Calculated properties

- cubic AlGa3P4 (P-43m), Si in an interstitial position (Si_i), alloy with ordered site occupancies: DFT-HSE06 (remark: a lower state may be missing; the guest may have taken a host atom's site; this method missed its lab check) ε(+4/+2) − E_v 0.49 eV, E_c − ε(+4/+2) 1.80 eV, ε(+2/0) − E_v 1.14 eV, E_c − ε(+2/0) 1.15 eV
- rutile GeO2 (P42/mnm), Hg on Ge's site, in its lowest form at each charge: DD-r2SCAN (remark: not checked against measurements) acceptor ionization energy (0/−1) 2.37 eV, rate of change with pressure of E_T − E_V for the (0/-1) level 30 meV/GPa, d[E_C − ε(0/-1)]/dP 22 meV/GPa
- cubic yttria (Ia-3), F–Ge defect pair (FO–GeY), most stable configuration of each charge state: DD-r2SCAN (remark: its two charges lie on unlike sites or axes; not checked against measurements) acceptor ionization energy (0/−1) 5.32 eV, rate of change with pressure of E_T − E_V for the (0/-1) level 14 meV/GPa, d[E_C − ε(0/-1)]/dP 15 meV/GPa
- wurtzite gallium nitride, Zn at the Ga position (ZnGa): DD-RSH-CAM (remark: this method missed its lab check) ε(+1/0) − E_v 0.18 eV, donor ionization energy (+1/0) 3.46 eV
- monoclinic HfO2 (P21/c), In on Hf's site next to N on O's site, in its lowest form at each charge: DFT-r2SCAN (remark: not checked against measurements) ε(+3/+1) − E_v 0.76 eV, rate of change with pressure of E_T − E_V for the (+3/+1) level -14 meV/GPa, d[E_C − ε(+3/+1)]/dP 20 meV/GPa
- cubic zinc selenide, Ge at the Zn position (GeZn), μ_tot(q = +2) = 0 μB, μ_tot(q = +1) = 1 μB: DFT-HSE06 ε(+2/+1) − E_v 1.13 eV, E_c − ε(+2/+1) 1.30 eV
- Si2N2O (Cmc21), Sb on Si's site, net spin 1 μB at charge 0 and 0 μB at charge -1: DFT-HSE06 acceptor ionization energy (0/−1) 3.28 eV, E_c − ε(0/−1) 3.32 eV
- orthorhombic antimony triselenide, W in an interstitial position (W_i): DD-RSH-CAM (remark: a lower state may be missing; spin-orbit coupling matters here, and is left out; less sure for a partly filled d or f shell; a charge may not be stable; this method missed its lab check) ε(−2/−3) − E_v 1.20 eV, E_c − ε(−2/−3) 0.18 eV, ε(−3/−4) − E_v 1.23 eV, E_c − ε(−3/−4) 0.14 eV